Simulation summary

Within r2SCAN, near-interfacial oxygen vacancy in the HfO2/GaAs(110) system (0.0 Å into the GaAs from interface 1, the upper (110) face of GaAs against HfO2, site bonded to 1 Ga + 1 Hf) (remark: one site in one model; shallow levels aren't counted) is found to have a stable charge across the gap of GaAs of 0.00 e.
Within RPBE//r²SCAN+rVV10, the reaction Hf(acac)3* + F* → Hf vacancy + HfF(acac)3(g) at a top Hf atom (originally bonded to 6 F) on amorphous-phase HfOF2 (simulation cell with a 1.39 nm² cross-section parallel to the surface) (remark: not checked against measurements; a state may be metastable; crowded by its periodic images; one site of one small amorphous model) is found to have a desorption energy of the etch product of -0.96 eV.
CCCHO adsorbed on Ir(100) was studied in rev-vdW-DF2 (remark: this method missed its lab check), where its formation energy (against CH4(g), H2O(g) and H2(g)) equals 3.65 eV.
P_Ga in gallium monophosphide (charge -1, spin 1/2, about C3v symmetry, nucleus: Ga with 4 P at 2.35 to 2.37 Å, 3.11 Å from the atom with the most spin, mean of 3 alike) was studied in HSE06 (remark: the isotropic part lacks core polarization), where its isotropic ⁶⁹Ga hyperfine coupling a equals -21.5 MHz and its axial ⁶⁹Ga hyperfine coupling b (A∥ = a + 2b) equals -1.66 MHz.
Within r2SCAN, a Zn atom (bonded to 4 O; 3.80 Å from the defect) at an O vacancy (charge 0; the missing O was bonded to 3 In; nearest metals In at 1.9 Å, In at 2.0 Å, In at 2.6 Å, Ga at 2.7 Å and Ga at 3.2 Å) in amorphous In-Ga-Zn oxide (In:Ga:Zn = 2:1:3) (remark: not checked against measurements; a learned potential made the glass; with the core hole its sign may differ) is found to have an initial-state Zn 1s binding-energy shift (relative to its element's mean in the defect-free film) of 0.01 eV and an initial-state Zn 1s binding-energy shift (relative to the same atom without the defect) of 0.00 eV.
H_i defect in amorphous In-Al-Zn oxide, cation ratio In:Al:Zn = 3:1:2 (realization no. 4 of the 154-atom cell) was studied in HSE06 (relaxed in HSE06) + transition-state theory with r²SCAN prefactors (remark: a learned potential made the glass; the activation energy is too high, to judge by measurements on In-Ga-Zn oxides), where its log10 of the defect's diffusivity in cm²/s (charge +1, at 100 °C) equals -20.9, its log10 of the defect's diffusivity in cm²/s (charge +1, at 200 °C) equals -16.8, its log10 of the defect's diffusivity in cm²/s (charge +1, at 300 °C) equals -14.2 and its log10 of the defect's diffusivity in cm²/s (charge +1, at 400 °C) equals -12.4.
Within ωB97M-V/SMD//B3LYP-D4, the aqueous oxidation of the Si-Si bond of SiH2-SiH2 in the ring SiH2(SiH2)4 (a cluster model of amorphous silicon) by peracetic acid (stepwise oxidative pathway, 1 M etchant, 3 added explicit waters) (remark: this method missed its lab check) is found to have a Gibbs energy barrier at 25 °C (largest rise from the reactants or any minimum reached first) of 105.2 kJ/mol, a log10 of the Eyring rate per bond in s⁻¹ (25 °C, 1 mol/L of etchant) of -5.6 and a log10 of the second-order Eyring rate constant per bond in L mol⁻¹ s⁻¹ (25 °C, dilute limit) of -5.6.
Within r²SCAN molecular dynamics, the recoil ejection of HCl from the surface of hydroxylated monoclinic HfO2(001), with 7.6 bridging OH per nm², then modified (added HCl: 7.6 per nm²) (kick along the outward normal to the group HCl as a whole, which has no covalent bonds to the surface and whose Cl is outermost, 1.06 nm² cell at 0 K) (remark: not checked against measurements) is found to have an outward kinetic energy left to the HCl once it has escaped (estimated after a recoil of 0.3624 eV) of 0.01 eV, an outward kinetic energy left to the HCl once it has escaped (estimated after a recoil of 0.5152 eV) of 0.16 eV and an outward kinetic energy left to the HCl once it has escaped (estimated after a recoil of 0.8586 eV) of 0.50 eV.
The band of the antisymmetric Mo-O stretch of O bonded to Mo and Ti (one mode per cell) at the reacting site after the step MoO2Cl* → MoO2* + Cl* (earlier: MoO2Cl2 dissociates at its bond to Cl) on bare anatase TiO2(101) (1.2 nm² cell) was studied in PBEsol (remark: the product may have lower forms), where its mean length of the stretching bonds equals 1.802 Å.
An In atom (with a share of the trapped electrons; neighbours O at 2.06, 2.09, 2.11 and 2.25 Å; nearest metal In at 2.85 Å; 6.52 Å from the defect) at interstitial H (charge -1; as a hydroxyl; nearest metals In at 2.5 Å, In at 2.5 Å, In at 2.6 Å, In at 2.8 Å and In at 3.2 Å) in amorphous In-Ga mixed oxide with a molar In-to-Ga ratio of 3:1 was studied in r2SCAN (remark: such values missed their lab check, which had only other elements; a learned potential made the glass; metals trap two of the electrons, and in HSE06 such forms are almost never as stable as charge +1; includes a lasting rearrangement of the glass), where its quadrupole coupling C_Q of ¹¹⁵In equals -255 MHz and its field-gradient asymmetry η equals 0.43.
P_Si in zircon-type ZrSiO4 (charge -2, spin 1/2, about C1 symmetry, nucleus: O with 1 P at 1.66 Å and 2 Zr at 2.10 to 2.22 Å, 1.66 Å from the atom with the most spin) was studied in r²SCAN on HSE06 geometries (remark: this charge is never the stable one), where its quadrupole coupling eQVzz/h of ¹⁷O equals -3.08 MHz and its net spin on the atom (in its Voronoi cell) equals 0.096 electrons.
the reactant complex of the gas-phase abstraction Ga(C2H5)3 + CF3 → Ga(CH3CH)(C2H5)2 + CHF3 (doublet) was studied in ωB97X-D3(BJ), where its C-H distance (bond that the reaction breaks) equals 1.10 Å, its C-H Mayer bond order (bond that the reaction breaks) equals 0.93, its C-H distance (bond that the reaction forms) equals 3.04 Å and its C-H Mayer bond order (bond that the reaction forms) equals 0.00.